Q: What does r²SCAN+rVV10 give for a lone copper adatom at a close-packed step on Cu(100) whose edge has silver in every second site (remark: this method missed its lab check on metal adatoms; the added element's arrangement is assumed; one such structure, met by chance)?
A: The adsorption energy relative to the gas-phase atom after incorporation into or restructuring of the surface is -4.086 eV.